r²SCAN+rVV10 with HSE06 band edges run on AgCd2AlTe4 (I-42m), Cd vacancy, in the growth that favours it most (remark: further charges may be stable) finished: formation energy with the Fermi level at midgap = 0.67 eV
r²SCAN with HSE06 band edges run on huntite (CaMg₃C₄O₁₂), Li_Ca center (remark: further charges may be stable) finished: ZPL position for electron capture by a center of charge 0 = 5.26 eV, reorganisation energy λ for electron capture by a centre of charge 0 = 1.34 eV, mean energy of the phonons coupled to electron capture by a center of charge 0 = 98 meV, lower bound on the Huang–Rhys factor S for electron capture in charge state 0 = 13.6, classical barrier for nonradiative electron capture in the 0 charge state = 2.88 eV, vertical emission energy for radiative electron capture by the 0 state = 3.92 eV